A Zn atom (bonded to 4 O; 3.69 Å from the defect) at an O vacancy holding one H (charge +1; as H on metal; the missing O was bonded to 2 In, 1 Ga and 1 Zn; nearest metals Ga at 1.8 Å, Zn at 2.2 Å, In at 2.6 Å, In at 2.8 Å and Ga at 3.3 Å) in a-InGaZnO4 cooled at a rate of 270 × 10¹² K/s was studied in HSE06 on r2SCAN geometries (remark: such values missed their lab check; a learned potential made the glass), where its ⁶⁷Zn quadrupolar coupling constant C_Q equals 25.4 MHz.
Within ωB97X-D3(BJ), gaseous MoBr2(CO)⁺ (quartet, cation of: dibromo(carbonyl)molybdenum) is found to have a zero-point energy of 0.260 eV, a lowest harmonic wavenumber ν̃_min of 55 cm^-1 and a highest harmonic frequency of 2300 cm^-1.
CF2 adsorbed on Ge(100)-(2×1) with one OH and one H per dimer, all OH on the same side of the row (coverage 0.78 per nm², reacted: CHOF2 (with OH from the surface, on Ge)) was studied in RPBE-D3//r2SCAN+rVV10 (remark: not checked against measurements; other products may be lower), where its adsorption energy of the reacted state relative to the gas-phase molecule (negative if exothermic) equals -2.27 eV.
Within RPBE ΔSCF on r2SCAN+rVV10 geometries, an F atom (in C4F5; bonded to C; one of 5 alike) of reacted hexafluorobutadiene (split into C4F5 (on Co and Si) and F (on Si)) on pristine CoSi2(111) terminated by a complete Si–Co–Si triple layer (at a coverage of 0.91/nm²) (remark: its lab check passed, but had no case like this; other products may be lower) is found to have a binding energy of the F 1s photoemission line (zero at the Fermi level, calibrated using one measured line) of 685.30 eV.